triclinic Ga2Ni3Ba [P-1, No. 2], (100)-oriented surface, 8.2 Å thin film
functional: SOGGA
remark: doubtful: it includes the strain energy of another functional's geometry
surface energy σ: 1.28 J m-2

tetragonal Cu3CoTi4 [I4mm, No. 107], neutral vacant Ti site (site 2 of 3), 32-atom cell, μ_i = μ_i(pure element)
functional: hybrid DFT (HSE06)
remark: doubtful: it includes the strain energy of another functional's geometry
defect formation enthalpy ΔH_f: 2.47 eV

cubic PdRuLa2 [Fm-3m, No. 225], (110)-oriented surface, 10.1 Å thin film
functional: r2SCAN+SOC
work function φ: 2.85 eV

orthorhombic GaZnMg6 [Amm2, No. 38], In incorporated on the Ga sublattice, site fraction 1/8
functional: DFT (PBEsol)
N(E) within ~0.4 eV of E_F: 0.387 states/eV per atom

hexagonal Cu4Ti3Ge2 [P-62m, No. 189]
functional: hybrid DFT (HSE06)
remark: doubtful: it includes the strain energy of another functional's geometry
formation energy per atom: -0.35 eV/atom

orthorhombic AuHS [Aem2, No. 39], ultrathin sheet, 1L nanosheet
functional: optB88-vdW
valence band maximum below the vacuum level: 4.89 eV

monoclinic VTi2WC4 [C2/m, No. 12], (010)-oriented surface, 4.5 Å thin film
functional: HSEsol
work function φ: 4.40 eV

monoclinic Ga5InTe3Se3 [Cm, No. 8]
functional: MACE-MPA-0+D3(BJ) (machine-learned potential)
cell volume per atom: 27.7 Å^3/atom

ZnAgHf, film, in (11-20) orientation,, roughly 9 Å in thickness, outermost Ag sites occupied by In
functional: HISS
N(E) within ~0.2 eV of E_F: 0.425 states/eV per atom

cubic CrNaF6 [Fm-3m, No. 225], (001)-oriented surface, 8.1 Å thin film
functional: DFT (r2SCAN)
remark: doubtful: the reference from which the result counts may be unsound
surface energy σ: 0.00 J m-2

tetragonal In7Pt2Ca [I4/mmm, No. 139], neutral vacant In site (5-fold site), 30-atom cell, μ_i = μ_i(pure element)
functional: vdW-DF-cx
remark: doubtful: it includes the strain energy of another functional's geometry
defect formation enthalpy ΔH_f: 1.37 eV

orthorhombic CoAc4Cl5 [Immm, No. 71], (100)-oriented surface, 6.0 Å thin film
functional: DFT (r2SCAN)
surface energy σ: 0.53 J m-2